Computed values

r2SCAN meta-GGA predicts that KSbO3 in #227 (for T = 600 K) has a median heat-carrier MFP of 3.4 nm, a median vg of heat-carrying phonons of 2.7 km/s and a median heat-carrier lifetime of 1.3 ps.
r2SCAN+rVV10 predicts that GeSe2 in #43 has a thermal expansion coefficient along the a axis at room temperature of 11.4 ppm/°C, a linear thermal expansion coefficient αb at room temperature of 9.2 ppm/°C and an αc(300 K) of 14.4 ppm/°C. Experimentally, GeSe2 (amorphous) has a linear thermal expansion coefficient of 16 10⁻⁶/K (300 to 500 K, glass, below Tg) and a linear thermal expansion coefficient of 15.7 10⁻⁶/K.
r2SCAN+SOC gives AgLa2P2O in #12 (remark: The undoped crystal's own electrons and holes change the coefficient by 10 μV/K or more up to 10¹⁹ per cm³ at 600 K and up to 10²⁰ at 900 K, and the second set's often at heavier doping and lower temperature too. Those values hang on the gap, and on giving electrons and holes the same relaxation time. r2SCAN usually makes a gap too narrow. HSE06 gives these bands a gap of 0.57 eV) an undoped Seebeck coefficient along the best-conducting direction at room temperature of -349 uV/K, an undoped Seebeck coefficient along the best-conducting direction at 600 K of 144 uV/K, an undoped Seebeck coefficient along the best-conducting direction at 900 K of 114 uV/K, a Seebeck coeff. (intrinsic, 2nd most conductive direction, 300 K) of 226 uV/K, a Seebeck coeff. (intrinsic, 2nd most conductive direction, 600 K) of -160 uV/K and a Seebeck coeff. (intrinsic, 2nd most conductive direction, 900 K) of -87 uV/K.
r2SCAN meta-GGA predicts that MgS in R3m (at 600 K) has a median heat-carrier MFP of 25 nm, a median vg of heat-carrying phonons of 3.3 km/s and a median heat-carrier lifetime of 6.6 ps.
r2SCAN meta-GGA predicts that krieselite (Al2GeO4F2) has a highest polar LO phonon frequency of 916 cm⁻¹.
r2SCAN+U predicts that chromium oxide (CrO) in #66 (for T = 600 K) has a median heat-carrier MFP of 38 nm, a median vg of heat-carrying phonons of 3.9 km/s and a median heat-carrier lifetime of 9.2 ps.
r2SCAN meta-GGA gives MgBa4Si2N6 in #70 an isochoric specific heat capacity (298 K) of 0.350 J/g·K.
r2SCAN+SOC gives electrons in Ru2NbAl intermetallic in #225 (remark: The undoped crystal's own electrons and holes change the coefficient by 10 μV/K or more up to 10²⁰ per cm³ at 300 K, up to 10²⁰ at 600 K and up to 10²⁰ at 900 K, and the second set's often at heavier doping and lower temperature too. Those values, of which some even have their sign reversed, hang on the overlap, and on giving electrons and holes the same relaxation time. HSE06 gives these bands a gap of 0.19 eV) a thermopower at 900 K for a doping level of 1e+18 cm⁻³ of 16 uV/K, a thermopower at 900 K for a doping level of 1e+19 cm⁻³ of 13 uV/K, a thermopower at 900 K for a doping level of 1e+20 cm⁻³ of -14 uV/K and a thermopower at 900 K for a doping level of 1e+21 cm⁻³ of -67 uV/K.
r2SCAN+U gives strontium manganese fluoride (SrMn2F6) in #162 a vibrational contribution to the free energy at 50 K of 42 meV per atom, a vibrational contribution to the free energy at 100 K of 39 meV per atom, a vibrational contribution to the free energy at 200 K of 24 meV per atom, a vibrational contribution to the free energy at 298 K of -1 meV per atom, a vibrational contribution to the free energy at 600 K of -117 meV per atom and a vibrational contribution to the free energy at 1000 K of -329 meV per atom.
r2SCAN meta-GGA gives sodium gallium oxide (NaGaO2) in #33 (for T = 300 K) a median heat-carrier MFP of 53 nm, a median vg of heat-carrying phonons of 2.9 km/s and a median heat-carrier lifetime of 16 ps.
HSE06+SOC predicts that SrAgAs in P63/mmc has an intrinsic a-axis conductivity normalised by the relaxation time τ at room temperature of 0.0014 ×10¹⁸ per Ω m s, an intrinsic a-axis conductivity normalised by the relaxation time τ at 600 K of 0.094 ×10¹⁸ per Ω m s, an intrinsic a-axis conductivity normalised by the relaxation time τ at 900 K of 0.48 ×10¹⁸ per Ω m s, an intrinsic c-axis conductivity normalised by the relaxation time τ at room temperature of 0.00023 ×10¹⁸ per Ω m s, an intrinsic c-axis conductivity normalised by the relaxation time τ at 600 K of 0.018 ×10¹⁸ per Ω m s and an intrinsic c-axis conductivity normalised by the relaxation time τ at 900 K of 0.095 ×10¹⁸ per Ω m s.
r2SCAN+rVV10 and r2SCAN gives silver tantalum sulfide (Ag3TaS4) in #215 a Raman shift of the strongest line of 274 cm⁻¹, a percentage of the total Raman spectral area in the strongest line of 45, a scattering efficiency of the strongest Raman-active phonon of 910 ×10⁻⁹ per cm per sr, a sum of the scattering efficiencies of all Raman lines of 2000 ×10⁻⁹ per cm per sr and an average high-frequency dielectric constant ε∞ of 4.56.
r2SCAN meta-GGA gives barium calcium copper fluoride (Ba2CaCu3F14) in #15 a root-mean-square displacement of barium atoms along a at 298 K of 0.097 angstrom, an rms displacement of Ba along the b axis at 298 K of 0.102 angstrom, a root mean square atomic displacement (Ba, ∥ c, 298 K) of 0.105 angstrom, a root-mean-square displacement of calcium atoms along a at 298 K of 0.101 angstrom, an rms displacement of Ca along the b axis at 298 K of 0.092 angstrom and a root mean square atomic displacement (Ca, ∥ c, 298 K) of 0.084 angstrom.
r2SCAN meta-GGA gives MoHoO4F in #14 (remark: without LO-TO splitting) a highest-frequency Γ mode without LO–TO splitting of 996 cm⁻¹.
r2SCAN+SOC gives electrons in CaAu2F12 in C2 (remark: The electrons are so heavy that they may hop rather than move in bands, which the calculation assumes) a thermopower at 600 K for a doping level of 1e+18 cm⁻³ of -807 uV/K, a thermopower at 600 K for a doping level of 1e+19 cm⁻³ of -608 uV/K, a thermopower at 600 K for a doping level of 1e+20 cm⁻³ of -410 uV/K and a thermopower at 600 K for a doping level of 1e+21 cm⁻³ of -212 uV/K.
r2SCAN+SOC predicts that electrons in CaGe4O9 in #5 has a thermopower at 600 K for a doping level of 1e+18 cm⁻³ of -455 uV/K, a thermopower at 600 K for a doping level of 1e+19 cm⁻³ of -261 uV/K and a thermopower at 600 K for a doping level of 1e+20 cm⁻³ of -98 uV/K.
HSE06+SOC gives TiFeCoGa intermetallic in #216 an intrinsic carrier concentration at 600 K of 1.2e+16 per cm³ and an intrinsic carrier concentration at 900 K of 6.8e+17 per cm³.
r2SCAN meta-GGA gives titanium nickel indium antimonide (Ti2Ni2InSb) in #122 an average high-frequency dielectric constant ε∞ of 22.96.
HSE06+SOC gives electrons in columbite-type MgV2O6 in Pbcn (remark: The electrons are so heavy that they may hop rather than move in bands, which the calculation assumes) a thermopower at 900 K for a doping level of 1e+18 cm⁻³ of -840 uV/K, a thermopower at 900 K for a doping level of 1e+19 cm⁻³ of -642 uV/K, a thermopower at 900 K for a doping level of 1e+20 cm⁻³ of -443 uV/K and a thermopower at 900 K for a doping level of 1e+21 cm⁻³ of -246 uV/K.
HSE06+SOC gives holes in thallium lead iodide (TlPbI3) in #63 a (S²σ/τ)_max at room temperature of 9.5 ×10¹⁰ W/(m K² s), a (S²σ/τ)_max at T = 600 K of 17 ×10¹⁰ W/(m K² s) and a (S²σ/τ)_max at T = 900 K of 22 ×10¹⁰ W/(m K² s).
r2SCAN meta-GGA predicts that ordered Mg0.25Zn0.75Se in #215 has a hole polaron binding energy (Fröhlich model) of 35 meV and a Fröhlich binding energy for electrons of 15 meV.
r2SCAN meta-GGA gives SnBa2OF6 in #9 (remark: signs depend on the cell's orientation) an e31 of -0.07 C/m2, an e32 of -0.14 C/m2, an e33 of 0.02 C/m2 and an e35 of -0.09 C/m2.
r2SCAN+SOC predicts that VN in I41md (remark: The undoped crystal's own electrons and holes change the coefficient by 10 μV/K or more up to 10¹⁹ per cm³ at 300 K, up to 10²⁰ at 600 K and up to 10²⁰ at 900 K, and the second set's often at heavier doping and lower temperature too. Those values hang on the gap, and on giving electrons and holes the same relaxation time. r2SCAN usually makes a gap too narrow. HSE06 gives these bands a gap of 0.34 eV) has an undoped thermopower S at room temperature with relaxation time inversely proportional to the DOS of 148 uV/K, an undoped thermopower S at 600 K with relaxation time inversely proportional to the DOS of 106 uV/K and an undoped thermopower S at 900 K with relaxation time inversely proportional to the DOS of 86 uV/K.
PBEsol+SOC gives NbAu2 intermetallic in #191 a ħω_p,a of 3.0 eV and a ħω_p,c of 6.9 eV.